First-principles data

Q: What does HSE give for Ca4GeS5 (I4)?
A: The calculated bandgap energy is 2.7 eV.

Q: What does GGA-PBEsol give for Sc2AsTe (P6_3/mmc) (-2% biaxial strain in the (0001) plane)?
A: The calculated bandgap energy is 0.0 eV.

Q: What does MACE-MPA-0 (machine-learned potential) give for MoPtNi2 (Pmm2)?
A: The V/N is 13 Å3/atom.

Task: estimate the GAM result for NaAlS2 (P-4m2).
Answer: E_f -0.8 eV/atom

Q: What does r²SCAN give for K4Na2Li2TeSe3 (Fmm2) (remark: doubtful)?
A: The direction-averaged hole mass mh (harmonic mean) is 0.907 m0.

Q: What does GGA-PBEsol give for PbSi4C5 (P3m1)?
A: The V/N is 12 Å3/atom.

Task: estimate the r2SCAN+D3(BJ) result for CrIrTe (Cmcm) (+1.2% shear strain between [010] and [001]).
Answer: density of states within about 0.2 eV of the Fermi energy 0.351 states/eV per atom, E_strain 0.282 meV/atom and shearing stress 0.379 GPa

Task: estimate the PET-OMat-S (machine-learned potential) result for Y2CoCuC (P4/mmm).
Answer: second-order elastic constant C44 35.69 GPa, Voigt-Reuss-Hill Poisson ratio ν_VRH 0.275, longitudinal wave velocity of the polycrystalline aggregate 5.611 km/s, polycrystalline shear wave velocity 3.124 km/s and Debye temperature from elastic constants 398.5 K